Simulation summary

Crystal; Space group; Case; Functional; Result
tetraarsenic triselenide; R-3m; -; vdW-DF3-opt1; lowest optical phonon frequency at Γ (imaginary shown as negative) 38.31 1/cm
CuHg2GaS4; I-4; -; r2SCAN; cell volume per atom 22.0 A^3/atom
ScCu2Ga4; R-3m; constrained to the ScIr2Ga4 lattice; PBEsol; electronic density of states near the Fermi level (within about 0.2 eV) 0.346 states/eV per atom
Pd3Cu2Ge; Cmmm; -; LDA; calculated E_gap 0.00 eV